First-principles data

HSE06 gives cubic Cs2KAs (space group F-43m) a theoretical least direct gap of 1.81 eV.
r²SCAN+rVV10 predicts that orthorhombic FeCl4 (space group Cmmm) has a volume of 23 Å³/atom.